Q: What does r2SCAN give for a C dangling bond (backed by three Si, a C adatom over a second-layer C) with added F near the interface of SiO2 on the polar faces of 4H-SiC (model 2) (0.4 Å into a-SiO2 from interface 1, SiO2/4H-SiC(0001) (Si face)) (remark: one site in one model; shallow levels aren't counted; a lower structure may be missing)?
A: The charge state of lowest formation energy for E_F from E_v to E_c of 4H-SiC is 0.00 e.